DFT (LDA) gives Fe4Co8InGa3 [Pm-3m] (remark: doubtful: it includes the strain energy of another functional's geometry) an energy of mixing from FeCo2Ga and FeCo2In in the Fm-3m structure of 8.803 meV/atom.

PET-OMat-S (machine-learned potential) predicts that ordered FeCo2In0.5Ga0.5 [P4/mmm] has an energy of mixing from FeCo2Ga and FeCo2In in the Fm-3m structure of 7.234 meV/atom.